GeSi3(11-20) (R3m, no. 160), 3.9 Å film, hydrogen-capped / HSE06@PBE / theoretical smallest direct gap 2.852 eV
S2Zr, nanosheet / PBEsol / ionization potential 6.37 eV
BaSe2 (C2/c) / LDA / formation energy -1.40 eV per atom
Mg2HfTiO6 (P4mm) / PBEsol / density 4.779 g/cm³ / mean distance to the nearest neighbour 1.922 Å / lattice constant a 5.387 Å / lattice constant c 4.442 Å / mean distance from Mg to its 12 nearest neighbours 2.697 Å
AgAu3In(11-20) (P3m1, no. 156), 9.2 Å film / PBEsol (remark: doubtful: it includes the strain energy of another functional's geometry) / surface energy 0.84 J/m²
AgCuIn4 (I422), (100) surface, 6.8 Å film / PBEsol / density of states within about 0.2 eV of the Fermi level 0.419 states/eV per atom
Al2LiRh (Fm-3m, no. 225), neutral Al-on-Rh antisite defect, 32-atom cell / LAK / density of states within about 0.4 eV of the Fermi level 0.293 states/eV per atom
Cl6GeMn (R3, no. 146), nanosheet, 2 layers / rev-vdW-DF2 / ionization potential 6.41 eV